DFT results

Task: estimate the r²SCAN result for an O atom (bonded to 1 In and 2 Zn; 3.16 Å from the defect) at an O vacancy holding one H (charge -1; as H on metal; the missing O was bonded to 1 In and 3 Zn; nearest metals Zn at 1.7 Å, Zn at 1.9 Å, Zn at 2.6 Å, In at 3.1 Å and Ga at 3.3 Å) in non-crystalline InGaZnO4 (remark: such values missed their lab check; a learned potential made the glass; metals trap two of the electrons, and in HSE06 such forms are almost never as stable as charge +1).
Answer: quadrupole coupling C_Q of ¹⁷O 5.05 MHz and field-gradient asymmetry η 0.65